DFT results

At the GGA-PBEsol level, TiTaRu2(110) (Fm-3m) (d_slab = 8.8 Å) (remark: doubtful) shows a N(E) within ~0.2 eV of E_F of 0.685 states/eV per atom.
According to PBE+D3(BJ), a sheet of PtCdSb3 (I4mm) (3 layers) has a N(E) within ~0.2 eV of E_F of 0.511 states/eV per atom.
At the GGA-PBE level, Li5Al4(11-20) (P-3m1) (d_slab = 4.5 Å) (remark: doubtful) shows a N(E) within ~0.2 eV of E_F of 0.244 states/eV per atom.
At the optB88-vdW level, monoclinic tungsten diphosphide(100) (d_slab = 11.2 Å) shows a N(E) within ~0.2 eV of E_F of 0.470 states/eV per atom.
According to GGA-PBEsol, TiPdSi2 (Pmc21) has a N(E) within ~0.2 eV of E_F of 0.428 states/eV per atom, a shear modulus (VRH average) of 50.60 GPa and an aggregate Young's modulus Y (VRH) of 136.5 GPa.
At the GGA-PBE level, TiGeSi(010) (Imm2) (d_slab = 7.0 Å) shows a N(E) within ~0.2 eV of E_F of 0.587 states/eV per atom.
According to GGA-PBEsol, the (110) surface of PdNiGeSi (Pmm2) (4.7 Å film) has a N(E) within ~0.2 eV of E_F of 0.337 states/eV per atom.
According to DFT-LDA, Na3As-type trirubidium arsenide(0001) (d_slab = 16.3 Å) (remark: doubtful) has a N(E) within ~0.2 eV of E_F of 0.164 states/eV per atom.
According to r²SCAN, ZrCuSiAs (P4/nmm) has a N(E) within ~0.2 eV of E_F of 0.157 states/eV per atom.
According to GGA-PBEsol, Pt2Al3 (P-3m1) has a N(E) within ~0.2 eV of E_F of 0.173 states/eV per atom.
According to GGA-PBEsol, Ag3Cd(0001) (P6_3/mmc) (d_slab = 4.8 Å) (remark: doubtful) has a N(E) within ~0.2 eV of E_F of 0.417 states/eV per atom.
At the GGA-PBE level, L12 ScIr3 (Pm-3m) shows a N(E) within ~0.2 eV of E_F of 1.012 states/eV per atom and a mean magnitude of the group velocity on the Fermi surface of 4.042 10⁵ m/s.
At the PBE+D3(BJ) level, AgCuIn4 (I422) shows a N(E) within ~0.2 eV of E_F of 0.379 states/eV per atom.
At the r²SCAN level, the (110) surface of RuNi (P4/mmm) (9.1 Å film) shows a N(E) within ~0.2 eV of E_F of 1.406 states/eV per atom.
At the LDA (VWN) level, a (010) film of IrPt (about 8 Å thick) shows a N(E) within ~0.2 eV of E_F of 1.357 states/eV per atom.
At the GGA-PBEsol level, the (010) surface of Zr3TiN2 (Amm2) (3.8 Å film) shows a N(E) within ~0.2 eV of E_F of 0.872 states/eV per atom.
According to WC, the (110) face of W (wolfram) (d_slab = 6.7 Å) has a N(E) within ~0.2 eV of E_F of 0.862 states/eV per atom.
At the PBE+D3(BJ) level, a two-dimensional (2D) nanosheet of NbSe2 (niobium(IV) selenide) (P6_3/mmc) (4L) shows a N(E) within ~0.2 eV of E_F of 0.903 states/eV per atom.
According to GGA-PBEsol, Ti4Al2CN(10-10) (P-3m1) (d_slab = 13.0 Å) has a N(E) within ~0.2 eV of E_F of 0.642 states/eV per atom.
According to PW91, the (010) face of CuAl2 (copper dialuminide) (Cmmm) (d_slab = 11.6 Å) has a N(E) within ~0.2 eV of E_F of 0.369 states/eV per atom.
At the GGA-PBE level, the (001) surface of C11b NbSi2 (I4/mmm) (16.4 Å film) shows a N(E) within ~0.2 eV of E_F of 0.323 states/eV per atom.
At the optB88-vdW level, HfZrTaS6 (Cm) shows a N(E) within ~0.2 eV of E_F of 0.310 states/eV per atom.
At the rSCAN level, ordered In0.5Ga0.5Bi(001) (P4_2/nmc) (d_slab = 4.9 Å) (remark: doubtful) shows a N(E) within ~0.2 eV of E_F of 0.332 states/eV per atom.
According to PBE+D3(BJ), a two-dimensional (2D) nanosheet of ZrTi2SnTe8 (P2/m) (2L) has a N(E) within ~0.2 eV of E_F of 0.424 states/eV per atom.
According to PW91, a thin film exposing the (10-11) face of In (indium metal) (thickness ≈ 12 Å) (remark: doubtful: the k-mesh, or the interpolation on it, may be too coarse) has a N(E) within ~0.2 eV of E_F of 0.623 states/eV per atom.
According to GGA-PBEsol, a thin film exposing the (110) face of RuIrSi2 (roughly 15 Å in thickness, outermost Ru sites occupied by Ni) has a N(E) within ~0.2 eV of E_F of 0.519 states/eV per atom.
According to GGA-PBEsol, the (10-10) surface of Ta2NbP3 (P-62m) (19.7 Å film) has a N(E) within ~0.2 eV of E_F of 0.321 states/eV per atom.
According to GGA-PBE, the (100) surface of LaPd2As2 (I4/mmm) (8.7 Å film) has a N(E) within ~0.2 eV of E_F of 0.538 states/eV per atom.
At the r²SCAN level, WGeSi(100) (Ibam) (d_slab = 8.0 Å) shows a N(E) within ~0.2 eV of E_F of 0.580 states/eV per atom.
According to GGA-PBE, the (0001) surface of LiZn3 (P63/mmc) (6.6 Å film) has a N(E) within ~0.2 eV of E_F of 0.379 states/eV per atom.
According to DFT-LDA, the (001) surface of TiAl2 (I41/amd) (12.0 Å film) has a N(E) within ~0.2 eV of E_F of 0.460 states/eV per atom.
At the optB86b-vdW level, hcp strontium shows a N(E) within ~0.2 eV of E_F of 1.516 states/eV per atom and a mean magnitude of the group velocity on the Fermi surface of 2.568 10⁵ m/s.